1. CsCl-type PdSc(111), terminated by half a plane of Pd over Sc: r²SCAN specific surface energy 1.46 J m⁻²